We ran RPBE on B diffusion along the coincidence interface of Rh(111) with bcc Ta(110) (matched at 6:5 surface cells, rotated by 19.5°, Ta strained by -0.4% and -2.4%) (remark: the same calculation in r2SCAN missed its lab check; an idealized interface) and found that its Em(B_i) along [1̄01] is 1.56 eV and its Em(B_i) along [12̄1] is 1.63 eV.

We ran GGA-PBEsol on grain boundary diffusion of B along the Σ7 (321)[1̄11] symmetric tilt boundary in fcc Ir (remark: the same calculation in r2SCAN missed its lab check) and found that its Em(B_i) along [1̄11] is 1.14 eV and its Em(B_i) along [14̄5] is 2.07 eV.